DFT results

We ran PBEsol on the (010) surface plane of GaGeMg2 in P2_1/m (6.0 Å film) and found that its surface energy σ is 0.83 J/m^2.